{"formula": "GeO8SiSn2", "sg": "Immm, No. 71", "xc": "MACE-MPA-0 (machine-learned potential)", "formation energy from the elements [eV/atom]": -1.98}
{"formula": "Al6As2P3Sb", "sg": "Pm, No. 6", "xc": "HSEsol", "calculated energy band gap [eV]": 1.23}
{"formula": "Ga2AsSb", "sg": "P3m1", "measured": "GaAs0.5Sb0.5 (alloy, F-43m): band gap = 0.81 eV", "xc": "HSE06+D4", "calculated energy band gap [eV]": 0.00}
{"formula": "α-quartz silicon dioxide", "sg": "P3221, No. 154", "case": "(0001) facet, 5.5 Å thick film", "measured": "SiO2 (amorphous): ionisation energy = 9.4 eV", "xc": "r²SCAN", "valence band maximum below the vacuum level [eV]": 8.60}
{"formula": "Pt2Co5Ni", "sg": "Immm", "xc": "EAM (force field)", "isotropic shear modulus μ (Hill approximation) [GPa]": 57.52, "VRH Young's modulus [GPa]": 156.9, "highest Γ-point phonon frequency of the simulation cell [1/cm]": 283.7, "E_mix (ref. PtNi3 and PtCo3, both Cmmm) [meV atom⁻¹]": 0.282, "Poisson's ratio (Hill)": 0.364, "polycrystalline longitudinal sound velocity [km s⁻¹]": 4.544}
{"formula": "2H-vanadium ditelluride", "case": "sheet, 4L", "xc": "rev-vdW-DF2", "DOS at the Fermi level [states/eV per atom]": 0.283, "spin polarization near EF [%]": -39.26, "maximum local spin moment [μ_B]": 0.925}
{"formula": "Mn2Al5", "sg": "P4/mbm", "case": "(100) surface, 4.4 Å film", "xc": "PET-OMat-S (machine-learned potential)", "E_surf [J/m2]": 1.58}
{"formula": "S2TiZr", "sg": "P4mm, No. 99", "case": "(110) facet, 9.8 Å thick film", "xc": "DFT-LDA", "electron work function [eV]": 3.65}
{"formula": "lautite (AsCuS)", "case": "(010) facet, 5.7 Å thick film", "xc": "GGA-PBE", "valence band maximum below the vacuum level [eV]": 4.93}
{"formula": "GaAlSb2", "sg": "Pmc21", "case": "(010) surface, 15.0 Å film", "xc": "r²SCAN", "E_surf [J/m2]": 0.57}
{"formula": "AlGa3In4N8", "sg": "P-4, No. 81", "case": "neutral N_{i} center, 32 atoms per supercell", "xc": "GGA-PBE", "net spin magnetisation per cell [μ_B]": 1.062, "maximum local spin moment [μ_B]": 0.447}
{"formula": "W2Ta", "sg": "P-3m1", "case": "(10-10) surface, 7.9 Å film", "xc": "EAM (force field)", "E_surf [J/m2]": 2.82}
{"formula": "Al2Pd", "sg": "Fm-3m, No. 225", "case": "(111) facet, 6.9 Å thick film", "xc": "LDA (VWN)", "remark": "doubtful: it includes the strain energy of another functional's geometry", "E_surf [J/m2]": 1.28}
{"formula": "CaSrF4", "sg": "R-3m", "case": "(11-20) surface, 4.0 Å film", "xc": "HSE06@PBE", "valence band maximum below the vacuum level [eV]": 8.93}
{"formula": "B1 barium sulphide", "case": "(110) facet, 4.4 Å thick film", "measured": "BaS (cubic, Fm-3m): electron affinity = 0.84 eV (800 K)", "xc": "GGA-PBE", "electron affinity [eV]": 1.39}
{"formula": "CuLaSb2", "sg": "P4/nmm, No. 129", "case": "(100) facet, 8.7 Å thick film", "xc": "r²SCAN+rVV10", "electron work function [eV]": 3.79}
{"formula": "anatase TiO2", "sg": "I41/amd", "case": "(110) surface, 9.3 Å film", "measured": "TiO2 (anatase, I41/amd): electron affinity = 4.1 eV (conduction band minimum relative to vacuum)", "xc": "r²SCAN+rVV10", "electron affinity [eV]": 4.34}
{"formula": "tetragonal silicon disulfide", "sg": "I-42d, No. 122", "case": "neutral Vac_{S} center, 24 atoms per supercell", "xc": "GGA-PBE", "calculated largest eigenvalue gap in the neighborhood of the Fermi level [eV]": 2.630, "calculated E_LUMO − E_HOMO [eV]": 2.630}
{"formula": "Sc3In2N5", "sg": "C2/m", "case": "(110) surface, 9.1 Å film", "xc": "GGA-PBEsol", "E_surf [J/m2]": 2.27}
{"formula": "PtSSe3Sn", "case": "sheet", "xc": "MACE-MPA-0 (machine-learned potential)", "ΔE_mix vs. isostructural 2D SnPtSe4 and 2D SnPtS4 [meV atom⁻¹]": -6.012}
{"formula": "WSSe", "sg": "P-6m2", "case": "neutral S-on-W antisite (next to 6 S), 24-atom cell, from the pure elements", "xc": "GGA-PBE", "remark": "doubtful: it includes the strain energy of another functional's geometry", "defect formation enthalpy ΔHf [eV]": 5.67}
{"formula": "hexagonal Li3P", "sg": "P63/mmc", "xc": "rev-vdW-DF2", "calculated energy band gap [eV]": 0.74}
{"formula": "ZrTiO4", "sg": "P21/m", "case": "(010) surface, 7.7 Å film", "xc": "AM05", "valence band maximum below the vacuum level [eV]": 7.21}
{"formula": "HfO2 (hafnia)", "sg": "P42/nmc, No. 137", "case": "(100) facet, 19.5 Å thick film", "measured": "bulk HfO2 (phase not stated): smallest direct gap = 5.9 eV", "xc": "PW91", "calculated minimum vertical band gap [eV]": 3.772}